Computed values

| Compound | Space group | Functional | Result |
|---|---|---|---|
| cubic K<sub>3</sub>AlF<sub>6</sub> | - | DFT-HSE06 | calculated lowest direct bandgap 8.71 eV |
| K<sub>2</sub>NiS<sub>2</sub> | Ibam | r2SCANh | calculated lowest direct bandgap 2.35 eV; calculated density 2.60 g/cm3 |
| TlScS2 | P-3m1 | r2SCAN+rVV10 | calculated lowest direct bandgap 2.06 eV |
| Rb<sub>2</sub>SnP<sub>2</sub> | Ibam | DFT-HSE06 | calculated lowest direct bandgap 2.27 eV |